Computed values

formula  space group  case  theory  remark  result
m-hafnium(IV) oxide  -  point defect Pb_Hf, charge +1, spin 1/2, about C1 symmetry, nucleus: Hf with 7 O at 2.04 to 2.21 Å, 2.14 Å from the atom with the most spin  DD-PBE0 on HSE06 geometries  -  net unpaired spin inside the atomic Voronoi polyhedron -0.014 electrons
4H-carborundum  -  complex formed by a Sc substitutional on Si and a vanadium substitutional on Si, 4H polytype, charge +1, spin 1/2, on the quasi-cubic site of Si and the quasi-cubic site of Si, about C1 symmetry, nucleus: C with 3 Si at 1.86 to 1.88 Å and 1 Sc at 2.17 Å, with the most spin  r2SCAN on HSE06 geometries  in a test radical the isotropic part was over 25% off the all-electron value  isotropic ¹³C hyperfine coupling constant 88.6 MHz; ¹³C anisotropic hyperfine parameter b (A∥ = a + 2b) 50.0 MHz
Co/Si-terminated CoSi₂(110) with F in a subsurface interstitial position  -  F: 1.2 at./nm², strongest-binding site ≤ 2.15 Å deep  rev-vdW-DF2  -  maximum host-atom displacement 0.61 Å; energy cost of distorting the host lattice 2.51 eV
an O vacancy near the interface of HfO2/SiO2 on Si(001)  -  2.3 Å into the amorphous SiO2 from interface 3, the second interface of SiO2 with HfO2, at a site bonded to 2 Si  HSE06  one site in one model; includes a wider rearrangement of the stack; not converged with the cell's size; this method missed its lab check; includes rebonding  ΔQ (+2/0) 31.2 amu^½ Å
hafnium zirconate (HfZrO₄)  Pc, #7  (Si_Hf–Ta_Hf) defect complex, polar orthorhombic phase, Hf and Zr in alternate (001) planes, charge 0, spin 1/2, about C1 symmetry, nucleus: Si with 4 O at 1.64 to 1.69 Å, part of the defect, 4.16 Å from the atom with the most spin  HSE06  this charge is never the stable one; the isotropic part lacks core polarization  ²⁹Si principal hyperfine coupling constant (smallest in magnitude) 0.15 MHz; ²⁹Si hyperfine parameter A_2 (principal values ordered by magnitude) 0.18 MHz; ²⁹Si HF tensor principal value A_ii (largest in magnitude) -0.44 MHz
CH₂ on CH₃-precovered Ir(211) (8.2 CH₃/nm²)  -  simulation cell of 1.09 nm² in the surface plane  rev-vdW-DF2  this method missed its lab check on clean surfaces; the layer rearranges into a higher form than its reference, and a lower one may exist  formation energy relative to CH₄(g) and H₂(g) 1.30 eV; shift in adsorption energy vs. the clean surface (positive if weaker) 1.23 eV
amorphous SiO2 with 1.4 free OH per nm²  -  one impact of a neutral 25 eV Kr atom, incident along the normal, aimed at a point 0.1 Å from the highest Si atom, on a line that passes 1.28 Å from O at the top and 1.96 Å from H 0.1 Å above the top, slab at 0 K  r2SCAN molecular dynamics  not checked against measurements; one trajectory, not a mean; a learned potential made the glass  exit angle of the scattered Kr from the surface normal 16 degrees; θ_scat of reflected Kr (measured from the incident direction) 164 degrees
C-on-S substitutional defect in unsupported monolayer 2H-WS₂ subjected to 2% equibiaxial compression  -  -  rev-vdW-DF2  not checked against measurements  formation energy when neutral (from graphite and α-S) 3.66 eV